Calculated properties

Calculations on Ti on Si's site next to a vacancy of N in beta-Si3N4 [P63/m] (charge 0, spin 1/2, on the N site with 3 Si at a mean 1.73 Å, about Cs symmetry, nucleus: Si with 4 N at 1.71 to 1.74 Å, 3.17 Å from the atom with the most spin, mean of 2 alike) with HSE06 (remark: the isotropic part lacks core polarization) yield a ²⁹Si a_iso of -8.05 MHz and a ²⁹Si anisotropic hyperfine parameter b (with A∥ = a + 2b) of -0.43 MHz.
Calculations on interstitial F in C [Fd-3m] with DD-RSH-CAM yield a nearest-neighbour F–C distance, charge state +1 of 1.31 Å, a nearest-neighbour F–C distance, charge state 0 of 1.25 Å and a nearest-neighbour F–C distance, charge state -1 of 1.24 Å.
Calculations on substitutional Ge on the Si site next to substitutional As on the Si site in α-quartz silica [P3_221, #154] (charge 0, spin 1/2, about C1 symmetry, nucleus: As with 4 O at 1.73 to 1.86 Å, part of the defect and with the most spin) with HSE06 (remark: this charge is never the stable one) yield an eQV_zz/h at the ⁷⁵As nucleus of -98.0 MHz, a quadrupolar asymmetry parameter ηQ of 0.64, a net unpaired spin inside the atomic Voronoi polyhedron of 0.362 electrons, a s contribution to the site's PAW-sphere spin magnetisation of 0.157 electrons, an integrated p spin density inside the atomic PAW sphere of 0.073 electrons and a d contribution to the site's PAW-sphere spin magnetisation of 0.017 electrons.
With PBE0-D3(BJ)//ωB97X-D3(BJ), we obtain for the gas-phase dissociative ionization e⁻ + EtCOMe → CH3CH2CO + CH3⁺ + 2 e⁻ (parent molecule: 2-butanone) a thermochemical onset at 0 K of 13.51 eV.